Computed values

Q: What does r2SCAN+rVV10 give for S at the O position (4-fold site) in SrNi2V2O8 (space group R-3) (sublattice concentration 1/32)?
A: The net spin moment of the cell is 0.000 μB and the largest spin moment on one atom is 1.625 μB.

Q: What does r2SCAN+D3(BJ) give for As at the S position (site 2 of 2) in In2Ga2SSe3 (space group P1) (sublattice concentration 1/4) (remark: doubtful: the moment doesn't fit the electron count, so bands are partly filled on this k-mesh)?
A: The net spin moment of the cell is 0.778 μB and the largest spin moment on one atom is 0.147 μB.

Q: What does DFT (PBEsol) give for a neutral vacancy on the Sc sublattice (site 1 of 2) in Sc2In2GaN5 (space group R3m) (periodic cell with 30 atoms) (remark: doubtful)?
A: The net spin moment of the cell is 0.447 μB and the largest spin moment on one atom is 0.054 μB.

Q: What does r2SCAN meta-GGA give for vanadium at the Si position in stannite-type Cu2ZnSiTe4 (sublattice concentration 1/4) (remark: doubtful: the moment doesn't fit the electron count, so bands are partly filled on this k-mesh)?
A: The net spin moment of the cell is 1.755 μB and the largest spin moment on one atom is 2.030 μB.

Q: What does DFT-LDA give for CuAsF5 (space group C2/c)?
A: The net spin moment of the cell is 0.000 μB and the largest spin moment on one atom is 0.000 μB.

Q: What does r2SCAN meta-GGA give for a neutral vacancy on the Ba sublattice in Ba2SrUO6 (space group R-3) (periodic cell with 30 atoms)?
A: The net spin moment of the cell is 2 μB and the largest spin moment on one atom is 0.180 μB.

Q: What does r2SCAN meta-GGA give for B at the C position (site 2 of 4) in NaTCM (NaC4N3) (space group P-1) (doped with 3.12% boron)?
A: The net spin moment of the cell is 1 μB and the largest spin moment on one atom is 0.234 μB.

Q: What does r2SCAN meta-GGA give for a neutral H vacancy (12-fold site) in Ba2CdH6 (space group I4/mmm) (45-atom cell)?
A: The net spin moment of the cell is 1 μB and the largest spin moment on one atom is 0.037 μB.

Task: estimate the DFT (PBEsol) result for a neutral O vacancy (site 7 of 8) in MgFe2P2O8 (space group P1) (26-atom cell).
Answer: net spin moment of the cell 16 μB and largest spin moment on one atom 3.331 μB

Q: What does PBEsol+U give for a neutral vacancy on the Ge sublattice in CuCrGeS4 (space group C2/m) (periodic cell with 28 atoms) (remark: doubtful: the moment doesn't fit the electron count, so bands are partly filled on this k-mesh)?
A: The net spin moment of the cell is 1.1 μB and the largest spin moment on one atom is 3.065 μB.

Q: What does DFT-LDA give for Sn at the Bi position (site 1 of 3) in Bi4Se3O4 (space group Amm2) (doped with 12.5% tin) (remark: doubtful)?
A: The net spin moment of the cell is 0.000 μB and the largest spin moment on one atom is 0.000 μB.

Task: estimate the r2SCAN meta-GGA result for Ge at the As position in CoAsO4 (space group Pnc2) (sublattice concentration 1/4).
Answer: net spin moment of the cell 1 μB and largest spin moment on one atom 0.385 μB

Q: What does DFT (PBEsol) give for a neutral K vacancy in Cs3KCl4 (space group Cmmm) (32-atom cell)?
A: The net spin moment of the cell is 0.951 μB and the largest spin moment on one atom is 0.103 μB.

Task: estimate the DFT (PBEsol) result for Pt at the Zn position in ilmenite-type zinc metasilicate (doped with 12.5% platinum).
Answer: net spin moment of the cell 2 μB and largest spin moment on one atom 1.204 μB

Q: What does r2SCAN-L give for In at the Ti position (site 2 of 2) in Sr2Ti3O8 (space group C2/m) (sublattice concentration 1/6)?
A: The net spin moment of the cell is 1 μB and the largest spin moment on one atom is 0.396 μB.

Q: What does TASK give for P at the O position in rutile stannic oxide (space group P4_2/mnm) (doped with 12.5% phosphorus)?
A: The net spin moment of the cell is 1 μB and the largest spin moment on one atom is 0.390 μB.

Q: What does r2SCAN+D4 give for a neutral vacancy on the N sublattice (next to 1 Ga, 1 Si and 2 Zn) in Zn3Ga2Si3N8 (space group Cmm2) (periodic cell with 32 atoms) (remark: doubtful)?
A: The net spin moment of the cell is 0.333 μB and the largest spin moment on one atom is 0.038 μB.

Q: What does DFT-LDA give for As at the Se position in beryllium selenide (BeSe) (space group P-3m1) (sublattice concentration 1/18) (remark: doubtful)?
A: The net spin moment of the cell is 0.000 μB and the largest spin moment on one atom is 0.000 μB.

Task: estimate the r2SCAN meta-GGA result for Ti at the Ta position (5-fold site) in potassium tantalum oxide (KTaO3) (space group C2/m) (doped with 12.5% titanium).
Answer: net spin moment of the cell 1 μB and largest spin moment on one atom 0.241 μB

Task: estimate the optB88-vdW result for Zr at the Mg position in antifluorite dimagnesium silicide (doped with 6.25% zirconium) (remark: doubtful: the moment doesn't fit the electron count, so bands are partly filled on this k-mesh).
Answer: net spin moment of the cell 1.183 μB and largest spin moment on one atom 0.315 μB

Q: What does r2SCAN+D3(BJ) give for Li at the W position in 2H-tungsten(IV) selenide (sublattice concentration 1/18) (remark: doubtful: the moment doesn't fit the electron count, so bands are partly filled on this k-mesh)?
A: The net spin moment of the cell is 2 μB and the largest spin moment on one atom is 0.167 μB.

Q: What does r2SCAN meta-GGA give for Ni at the Cu position in Ba2Cu2Cd2S5 (space group C2/m) (sublattice concentration 1/6)?
A: The net spin moment of the cell is 1 μB and the largest spin moment on one atom is 0.814 μB.

Q: What does DFT-LDA give for a neutral Cu interstitial in GaPO2S2 (space group P1) (36-atom cell) (remark: doubtful)?
A: The net spin moment of the cell is 0.001 μB and the largest spin moment on one atom is 0.000 μB.

Task: estimate the r2SCAN meta-GGA result for Cu at the W position in monoclinic zinc tungsten oxide (sublattice concentration 1/4).
Answer: net spin moment of the cell 3 μB and largest spin moment on one atom 0.939 μB